Q: What does hybrid DFT (HSE06) give for substitutional oxygen on the nitrogen site complexed with substitutional silicon on the boron site (O(N)–Si(B)) in hexagonal boron nitride (at the measured lattice, charge +1, spin 1/2, about Cs symmetry, nucleus: B with 3 N at 1.44 to 1.45 Å, 3.21 Å from the atom with the most spin, mean of 2 alike) (remark: in a test radical the isotropic part was over 25% off the all-electron value)?
A: The principal ¹¹B hyperfine coupling constant of smallest magnitude is 0.44 MHz, the boron-11 HFC principal value (second largest in magnitude) is -2.28 MHz, the ¹¹B principal hyperfine component Azz (largest in magnitude) is -3.35 MHz and the core-polarization correction to the ¹¹B Fermi-contact hyperfine coupling is -0.17 MHz.